DFT results

optB86b-vdW on r2SCAN geometries predicts that dissolved Ir in Pd2Si in P-62m, no. 189 (element-rich limits at μ_i = μ_i(pure element) or where a vacancy formation energy reaches zero, other compounds neglected) (remark: the same calculation in r2SCAN missed its lab check) has an activation energy for Pd-vacancy-mediated diffusion at equilibrium under Pd-rich conditions, referenced to the most stable site of 2.87 eV and an equilibrium activation energy Q for diffusion via Pd vacancies in the Si-rich limit, measured from its lowest-energy site of 1.86 eV.